Computed values

[SevenNet-l3i5 (machine-learned potential)] Rb3TeO3F3 (R3, rhombohedral), fixed Cs3TeO3F3 cell: shear modulus (Hill average) = 8.50 GPa, Young's modulus (Hill average) = 21.23 GPa, elastic constant C11 = 27.86 GPa, elastic constant C12 = 9.88 GPa, elastic constant C13 = 9.01 GPa, elastic constant C33 = 18.43 GPa
[PET-OMat-S (machine-learned potential)] BaFe3O4 (Cmmm) (remark: doubtful: it relaxed to a cell whose proportions differ from the given one's by over 8%): shear modulus (Hill average) = 22.76 GPa, Young's modulus (Hill average) = 61.77 GPa, Poisson's ratio (Hill average) = 0.357, longitudinal speed of sound in a polycrystal = 4.669 km/s, transverse speed of sound in a polycrystal = 2.203 km/s, elastic Debye temperature = 291.0 K
[PET-OMat-S (machine-learned potential)] Co5Cu4 (I4/mmm): shear modulus (Hill average) = 70.85 GPa, Young's modulus (Hill average) = 187.2 GPa, elastic constant C11 = 302.2 GPa, elastic constant C12 = 75.42 GPa, elastic constant C13 = 146.5 GPa, elastic constant C33 = 228.0 GPa
[PET-MAD-S 1.6 (machine-learned potential)] Au3Cu7 (C2/m): shear modulus (Hill average) = 46.80 GPa, Young's modulus (Hill average) = 125.8 GPa, Poisson's ratio (Hill average) = 0.344, longitudinal speed of sound in a polycrystal = 3.920 km/s, transverse speed of sound in a polycrystal = 1.913 km/s, elastic Debye temperature = 269.1 K
[DFT (PBEsol)] Mg2MnPN4 (Fmm2, orthorhombic): shear modulus (Hill average) = 77.79 GPa, Young's modulus (Hill average) = 201.5 GPa, highest zone-centre vibration of the computed cell = 865.2 cm⁻¹, largest spin moment on one atom = 3.131 μB, Poisson's ratio (Hill average) = 0.295, longitudinal speed of sound in a polycrystal = 8.630 km/s
[PET-OMat-S (machine-learned potential)] 9R-ZnS (R3m): shear modulus (Hill average) = 34.99 GPa, Young's modulus (Hill average) = 90.30 GPa, elastic constant C11 = 122.0 GPa, elastic constant C12 = 52.97 GPa, elastic constant C13 = 39.91 GPa, elastic constant C33 = 136.9 GPa; vs experiment: ZnS (sphalerite, F-43m): shear modulus 32.3 GPa (isotropic polycrystal average); ZnS (zincblende, F-43m): Young's modulus 75 GPa
[DFT (PBEsol)] TiSn2O6 (P-31m), on the lattice of ZrSn2O6: shear modulus (Hill average) = 89.68 GPa, Young's modulus (Hill average) = 221.8 GPa, elastic constant C11 = 273.7 GPa, elastic constant C12 = 111.1 GPa, elastic constant C13 = 80.15 GPa
[SevenNet-0 (machine-learned potential)] Li2SnGeSe4 (Cm, monoclinic) (remark: doubtful: it relaxed to a cell whose proportions differ from the given one's by over 8%): shear modulus (Hill average) = 7.22 GPa, Young's modulus (Hill average) = 18.77 GPa, Poisson's ratio (Hill average) = 0.301, longitudinal speed of sound in a polycrystal = 2.439 km/s, transverse speed of sound in a polycrystal = 1.302 km/s, elastic Debye temperature = 147.3 K